Simulation summary

gaseous GeMe3(Me-amd)⁺, doublet, cation of: (N,N'-dimethylacetamidinato)trimethylgermane; ωB97X-D3(BJ); max. bond angle C-Ge-N: 152 degrees; angle subtended at Ge by two N atoms: 50 degrees